Simulation summary

## NbFe2Ru (space group F-43m)
r2SCAN results
magnetisation: 1.06 T
spin polarisation at Fermi level: 18 %

## Ra2Ag5AmS6 (space group C2/m)
r2SCAN results
magnetisation: 0.21 T
spin polarisation at Fermi level: 100 %

## Y2FeRh5B2 (space group P4/mbm)
r2SCAN results
magnetisation: 0.38 T
spin polarisation at Fermi level: -17 %

## FeRh4Zn2Ga (space group P4/mmm)
r2SCAN results
magnetisation: 0.50 T
spin polarisation at Fermi level: 14 %

## UBr3Cl (space group C2/m)
r2SCAN+rVV10 results
magnetisation: 0.14 T

## AgCuSbO4 (space group Imma)
r2SCAN results
magnetisation: 0.13 T

## CuMnCl6 (space group C2/m)
r2SCAN+U+rVV10 results
magnetisation: 0.13 T

## VNi2Ru (space group P4/mmm)
r2SCAN results
magnetisation: 0.18 T
spin polarisation at Fermi level: -53 %

## EuCrAmSnO6 (space group F-43m)
r2SCAN+U results
magnetisation: 0.94 T
spin polarisation at Fermi level: 100 %

## Ba7Ga(BO3)6 (space group R-3)
r2SCAN results
magnetisation: 0.025 T
spin polarisation at Fermi level: -99 %

## Rb3CeSc2Te6 (space group C2/m)
r2SCAN+rVV10 results
magnetisation: 0.027 T

## CsNiO2 (space group C2/m)
r2SCAN+U results
magnetisation: 0.13 T